Calculated properties

We ran r²SCAN+SOC on n-type carriers in cubic PdIn<sub>6</sub>Ga<sub>2</sub>O<sub>8</sub> [Fm-3m] and found that its Seebeck coefficient α for a doping density of 1e+18/cm³ at 900 K is -426 uV/K, its Seebeck coefficient α for a doping density of 1e+19/cm³ at 900 K is -236 uV/K and its Seebeck coefficient α for a doping density of 1e+20/cm³ at 900 K is -96 uV/K.